Zr3PdPt2Zn3In3 (Imm2) by HSE06 => volume 18 Å³/atom
Y3RuAl3Sn2 (P-62m) by MACE-MPA-0 (machine-learned potential) => volume 22 Å³/atom
Lu2AgC (lutetium silver carbide) (R-3m, rhombohedral) by mBEEF => volume 19 Å³/atom
HgZn3SeTe3 (R3m, rhombohedral) by vdW-DF2 => volume 33 Å³/atom
Ge2Sn4SiC (Amm2), -0.8% uniaxial strain along [100] by PBEsol => volume 25 Å³/atom
In4Al3As2Sb5 (R3m, rhombohedral) by HSE06 => volume 31 Å³/atom
Pb2SnS2Te (P-3m1, trigonal), uniaxial strain ∥ [0001]: -1.2% by PET-OMAD-S (machine-learned potential) => volume 27 Å³/atom
Ir-Al compound Ir7Al (Fm-3m, cubic) by OFR2 => volume 14 Å³/atom